Within rVV10, a sheet of Mn₃PtS₈ [R3̄m, no. 166] (1 layer) is found to have a calculated band gap of 0.28 eV.

The (100) surface of VNi3 [Pmmn] (8.1 Å film) was studied in HSE12, where its work function equals 4.76 eV.

Within r2SCAN meta-GGA, a (001) slab of rubidium pentafluoroantimonate(III) [Cmcm, no. 63] (13.6 Å film) is found to have a calculated band gap of 4.98 eV.

the (100) Au₅Cu₂ surface [C2/c, no. 15] (12.6 Å film) was studied in r2SCAN meta-GGA, where its density of states within about 0.2 eV of the Fermi level equals 0.273 states/eV per atom.

the (112̄0) Ir₃Zn surface [P6̄m2, no. 187] (8.2 Å film) was studied in DFT (PBEsol), where its mean distance to the nearest neighbour equals 2.558 Å, its distance between the film's outermost nuclei equals 6.862 Å and its shortest distance between two atoms equals 2.522 Å.

A neutral Cd vacancy (site 1 of 2) in PbCd₂Hg₂Se₅ [P1, no. 1] (30-atom cell, from the pure elements) was studied in DFT-LDA (remark: doubtful: it includes the strain energy of another functional's geometry), where its defect formation energy equals 2.64 eV.

Within BEEF-vdW, a neutral Sn vacancy (next to 3 Ge and 1 Si) in Sn₅Ge₆Si₅ [P3m1, no. 156] (64-atom cell) is found to have a density of states within about 0.4 eV of the Fermi level of 0.152 states/eV per atom.

the (112̄0) Sc₄PdZnGa₂ surface [R3̄m, no. 166] (7.0 Å film) was studied in r2SCAN meta-GGA, where its surface energy equals 1.35 J/m2.